Calculated properties

polar orthorhombic (Pca21) HfO2 with Y on 6.25% of the cation sites and compensating vacancies on 1.56% of the O sites, on a (001) polar-phase template at -3% epitaxial strain, in its own energetically favored orientation, one Hf30Y2O63 quasirandom configuration
functional: r2SCAN+rVV10
mean Bader charge of Y: 2.23 e
mean Bader charge of Hf: 2.72 e
mean Bader charge of O: -1.37 e